DFT results

## gas-phase reaction TiCl3(OMe) → TiHCl3 + HCHO
ωB97M(2)//PBE0-D3(BJ) results
remark: not checked against measurements
heat of reaction at 298 K (ΔH, negative if exothermic): 280.3 kJ mol⁻¹

## gas-phase reaction TiCl3(OEt) → TiHCl3 + MeCHO
ωB97M-V//PBE0-D3(BJ) results
remark: not checked against measurements
heat of reaction at 298 K (ΔH, negative if exothermic): 244.3 kJ mol⁻¹
ΔrG (298 K, 1 bar): 196 kJ mol⁻¹
ΔrG (500 K, 1 bar): 160 kJ mol⁻¹
ΔrG (700 K, 1 bar): 124 kJ mol⁻¹

## the gas-phase reaction Al(CH3CH(CH2)CH3)2(MeCp) → Al(CH3CH(CH2)CH3)(MeCp) + CH3CH(CH2)CH3
ωB97M-V//PBE0-D3(BJ) results
remark: not checked against measurements
ΔH_rxn at 298 K: 320.6 kJ mol⁻¹

## gas-phase oxidative addition Ru(PhEt) + Si2H6 → Ru(PhEt)(SiH3)2, PhEt: ethylbenzene
PBE0-D3(BJ)//ωB97X-D3(BJ) (ωB97X-V for some structures) results
remark: the same calculation in ωB97M-V missed its lab check on transition metals' reaction enthalpies; a species has a lower, rearranged form; the bond is only partly broken in the product; a species is a high-lying triplet, not what would really form
heat of reaction ΔH at 298 K: -169.4 kJ mol⁻¹

## gas-phase reaction W(C6H6)2 → W(cyclo[CCHCHCHCHCH])(C6H6) + H
RPBE//PBE0-D3(BJ) results
remark: not checked against measurements
ΔH_rxn at 298 K: 367.1 kJ mol⁻¹

## the gas-phase reaction Se(OEt)2 → SeH(OEt) + MeCHO
CCSD(T)//PBE0-D3(BJ) results
remark: not checked against measurements
heat of reaction at 298 K (ΔH, negative if exothermic): 15.7 kJ mol⁻¹

## gas-phase reaction Ni(tmeda)Cl2 → NiCl2 + tmeda, tmeda: tetramethylethylenediamine
ωB97M-V//PBE0-D3(BJ) results
remark: not checked against measurements; unsure, as CCSD(T) disagrees
ΔH_rxn at 298 K: 231.9 kJ mol⁻¹

## the gas-phase reaction VF4 + NH3 → VF3(NH2) + HF
ωB97M(2)//PBE0-D3(BJ) results
remark: not checked against measurements
heat of reaction at 298 K (ΔH, negative if exothermic): 43.9 kJ mol⁻¹

## gas-phase reaction Ir(acac)3 → Ir(acac)2 + acac, acac: acetylacetonate
r2SCAN-D4//PBE0-D3(BJ) results
remark: not checked against measurements
ΔH_rxn at 298 K: 313.8 kJ mol⁻¹

## gas-phase reaction SiMe3(NMe2) + H2O → SiMe3(OH) + HNMe2
PBE0-D3(BJ) results
remark: not checked against measurements
heat of reaction at 298 K (ΔH, negative if exothermic): -42.0 kJ mol⁻¹
ΔS_rxn at 298 K and 1 bar: 22 J/(mol K)

## gas-phase reaction Al(N(CH3)2)2(MeCp) → Al(N(CH3)2)2 + MeCp
CCSD(T)//PBE0-D3(BJ) results
remark: not checked against measurements
ΔH_rxn at 298 K: 310.1 kJ mol⁻¹

## the gas-phase reaction TaCl5 → TaCl4 + Cl
r2SCAN-D4//PBE0-D3(BJ) results
ΔH_rxn at 298 K: 364.2 kJ mol⁻¹